Q: What does PET-OMAD-S (machine-learned potential) give for Pd9Sn2Bi (P4/mmm)?
A: The compression modulus is 154 GPa.

Experimentally, bulk Ta3Al (phase not stated) has a band gap of 0 eV (metallic, no gap).
Task: estimate the HSE06 result for an orthorhombic Ta$_{3}$Al(0 1 0) slab (Cmcm) (9.5 Å thick film).
Answer: theoretical E$_{g}$ 0.00 eV

Task: estimate the HSE06 result for a neutral Rh-on-Zn antisite in CaRhZn (C2/m) (36-atom cell, from the pure elements) (remark: doubtful: it includes the strain energy of another functional's geometry).
Answer: defect formation enthalpy ΔH$_{f}$ -0.07 eV

Q: What does r²SCAN give for rhombohedral NiCu$_{2}$Sn$_{4}$ (R$\bar{3}$m)?
A: The average DOS within approximately ±0.2 eV of the Fermi level is 0.373 states/eV per atom.

Q: What does r²SCAN+SOC give for a neutral Nb vacancy in Nb2WSi6 (C222) (36-atom cell)?
A: The average DOS within approximately ±0.4 eV of the Fermi level is 0.270 states/eV per atom.

Task: estimate the PBEsol result for neutral V$_{Po}$ in cubic LaPo (Fm$\bar{3}$m) (32-atom cell, Po-rich growth conditions).
Answer: defect formation enthalpy ΔH$_{f}$ 3.50 eV

In the lab, WSi2 (hexagonal, P6222) shows a band gap of 0.4 eV (film, resistivity vs temperature).
Q: What does r²SCAN50 give for hexagonal WSi$_{2}$ (P6$_{2}$22)?
A: The theoretical widest gap in the density of states around E$_{F}$ is 2.353 eV and the theoretical ε(lowest unoccupied) − ε(highest occupied) is 2.353 eV.

Task: estimate the HSE06 result for a substitutional Ga impurity at the Al site in Al2MnWO8 (No. 65) (1 of 4 replaced).
Answer: theoretical widest gap in the density of states around E$_{F}$ 1.934 eV, theoretical ε(lowest unoccupied) − ε(highest occupied) 1.934 eV, total magnetization of the cell 6 Bohr magnetons and maximum atom-resolved spin moment 2.919 Bohr magnetons

Task: estimate the PBEsol+SOC result for a trigonal Rh$_{2}$Co$_{3}$Ni(11$\bar{2}$0) slab (P3m1) (3.9 Å thick film).
Answer: average DOS within approximately ±0.2 eV of the Fermi level 1.634 states/eV per atom, maximum atom-resolved spin moment 1.955 Bohr magnetons and maximum on-site orbital magnetic moment (absolute value) 0.097 Bohr magnetons

Q: What does r²SCAN give for neutral V$_{Se}$ (next to 1 Mn and 2 Pt) in a sheet of MnPt$_{2}$Se$_{6}$ (27-site supercell)?
A: The WF is 5.40 eV.

Task: estimate the PBEsol+D3(BJ) result for a tetragonal SrSiAs$_{2}$(1 1 0) slab (I$\bar{4}$2d) (10.1 Å thick film) (remark: doubtful: it includes the strain energy of another functional's geometry).
Answer: γ$_{surf}$ 0.89 J m⁻²

Q: What does rMS-RPBEl give for HfZr2N3 (P21/m)?
A: The average DOS within approximately ±0.4 eV of the Fermi level is 0.311 states/eV per atom.

Q: What does r²SCAN+SOC give for Cl$_{Se}$ (next to 3 Zr) in trigonal ZrPtSe$_{2}$Te$_{2}$ (P3m1) (1 of 8 replaced) (remark: doubtful: it includes the strain energy of another functional's geometry)?
A: The substitution energy E$_{sub}$ is -0.37 eV.

Task: estimate the BEEF-vdW result for orthorhombic ZrTiNb$_{2}$Ge$_{2}$ (Fmm2).
Answer: average DOS within approximately ±0.4 eV of the Fermi level 0.581 states/eV per atom

Q: What does PBEsol give for orthorhombic Sr$_{2}$ZnPAs (Cmc2$_{1}$)?
A: The V/N is 25.3 Å^3/atom.

Task: estimate the PET-OMAD-S (machine-learned potential) result for tetragonal TiNb$_{2}$Mo$_{5}$ (I4/mmm).
Answer: Voigt–Reuss–Hill shear modulus 58.38 GPa, Young's modulus (Voigt–Reuss–Hill average) 160.2 GPa, maximum zone-centre phonon frequency ω$_{max}$ of the modelled cell 276.5 cm-1, mixing energy relative to Ti$_{3}$Mo$_{5}$ and Nb$_{3}$Mo$_{5}$ in the Im$\bar{3}$m structure -6.017 meV per atom, polycrystalline Poisson's ratio ν (Hill average) 0.372 and aggregate compressional wave velocity V$_{P}$ 5.518 km/s

Q: What does PBEsol give for a hexagonal RhNiP(10$\bar{1}$0) slab (P$\bar{6}$2m) (20.4 Å thick film)?
A: The WF is 5.02 eV.

Q: What does r²SCAN give for the (110) surface of LiZrPtGa (F-43m) (6.7 Å film)?
A: The WF is 3.29 eV.

Q: What does MS-PBEl give for tetragonal Cu$_{2}$CdSnBi$_{2}$ (P$\bar{4}$m2)?
A: The theoretical E$_{g}$ is 0.00 eV.

Task: estimate the r²SCAN result for Al substituting for In in AgInSTe (I212121) (1 in 8).
Answer: a-axis lattice constant 6.062 Å, length of lattice vector b 6.324 Å, lattice constant c 11.89 Å, doped-site bond distance d$_{avg}$, averaged over the 4 nearest neighbours 2.454 Å and per-atom volume change ΔV/V$_{0}$ -1.526 %

Q: What does MACE-MPA-0 (machine-learned potential) give for orthorhombic BaSr$_{2}$Ag$_{12}$ (Fmmm)?
A: The formation energy from the elements is -0.15 eV per atom.

Q: What does r²SCAN give for Si$_{B}$ (site 2 of 2) in monoclinic InB$_{4}$Sb$_{5}$ (Cm) (1 of 12 replaced)?
A: The a-axis lattice constant is 6.797 Å, the length of lattice vector b is 19.74 Å, the lattice constant c is 3.906 Å, the doped-site bond distance d$_{avg}$, averaged over the 4 nearest neighbours is 2.573 Å and the per-atom volume change ΔV/V$_{0}$ is 2.957 %.

Task: estimate the PET-OMat-S (machine-learned potential) result for a cubic Sr$_{2}$AuSb(1 1 0) slab (Fm$\bar{3}$m) (8.2 Å thick film).
Answer: γ$_{surf}$ 0.48 J m⁻²

Q: What does HSE06 give for a tetragonal Ti$_{4}$SiBi$_{2}$(1 0 1) slab (I4/mcm) (6.6 Å thick film) (remark: doubtful: it includes the strain energy of another functional's geometry)?
A: The γ$_{surf}$ is 1.45 J m⁻².